formula; space group; system; functional; result
tetragonal tantalum titanium carbide (Ta3TiC4); I4/mmm, #139; (100) face, slab thickness = 4.4 Å; r2SCAN meta-GGA; "mean distance to the closest neighbouring atom 2.140 angstrom; film thickness measured between the outermost atomic centers 2.381 angstrom; minimum atomic pair distance r_min 2.103 angstrom"
YFe4Ge2; -; (100) film, about 7 Å thick, with Pb for the outermost Ge; DFT (PBEsol); "mean distance to the closest neighbouring atom 2.404 angstrom; separation of the outermost nuclei along the surface normal 8.060 angstrom; substituent–host NN distance in the slab 2.649 angstrom"
cubic Ca2Sn; Fm-3m; (311) surface, 11.3 Å film; r2SCAN meta-GGA; "mean distance to the closest neighbouring atom 3.076 angstrom; film thickness measured between the outermost atomic centers 9.769 angstrom; minimum atomic pair distance r_min 2.933 angstrom"
trigonal ordered Cd0.5Hg0.5Te; P3m1, #156; (11-20) face, slab thickness = 6.9 Å; HSE06 hybrid DFT; "mean distance to the closest neighbouring atom 2.780 angstrom; film thickness measured between the outermost atomic centers 4.987 angstrom; minimum atomic pair distance r_min 2.752 angstrom"
tetragonal terbium copper antimonide (TbCuSb2); P4/nmm, #129; (100) face, slab thickness = 8.6 Å; DFT (PBEsol); "mean distance to the closest neighbouring atom 2.749 angstrom; film thickness measured between the outermost atomic centers 6.850 angstrom; minimum atomic pair distance r_min 2.516 angstrom"
rhombohedral ZnYAsO; R-3m, #166; (11-20) face, slab thickness = 7.8 Å; HSE06 hybrid DFT; "mean distance to the closest neighbouring atom 2.307 angstrom; film thickness measured between the outermost atomic centers 6.642 angstrom; minimum atomic pair distance r_min 2.138 angstrom"
orthorhombic Sc3GeTe2; Fddd, #70; (010) face, slab thickness = 8.5 Å; r2SCAN meta-GGA; "mean distance to the closest neighbouring atom 2.744 angstrom; film thickness measured between the outermost atomic centers 6.200 angstrom; minimum atomic pair distance r_min 2.626 angstrom"
Au4Ag5; I4/mmm; (100) surface, 8.6 Å film; r2SCAN meta-GGA; "mean distance to the closest neighbouring atom 2.831 angstrom; film thickness measured between the outermost atomic centers 7.150 angstrom"